Calculated properties

Fe-doped wurtzite GaN with Fe on 4.17% of cation sites, zero stress, one Ga46Fe2N48 special quasirandom structure (SQS) by DFT (PBEsol) (remark: not checked against measurements) -> cell parameter a 3.183 Å, cell parameter c 5.186 Å